ZnP2S6 (space group C2/c, #15), point defect In_Zn, under the most favorable growth conditions for the defect / r²SCAN with HSE06 band edges (remark: further charges may be stable) / E_f(q = +1, EF = E_VBM) -0.72 eV / E_f(q = 0, EF = E_VBM) 1.22 eV / E_f(q = -1, EF = E_VBM) 2.97 eV / E_f(q = -2, EF = E_VBM) 5.30 eV / E_f(q = -3, EF = E_VBM) 7.19 eV
Ni2FeO4 (space group Fd-3m), (100) surface, ending in half a plane of Fe over Ni2O4 / r²SCAN / E_surf 1.38 J/m^2
CaSc2O4 (space group Cmcm), O vacancy, site 4c at 0 0.45 0.25, in the growth that favours it most / r²SCAN with HSE06 band edges (remark: further charges may be stable) / formation energy (EF = Eg/2) -1.93 eV
NbOF3 (space group Aem2) / r²SCAN+rVV10 / E_exfol 23.3 meV/Å² / E_exf per atom 73 meV atom⁻¹ / E_exf (lower-energy stacking) 24.1 meV/Å² / monolayer IP 10.25 eV / electron affinity of the monolayer 6.88 eV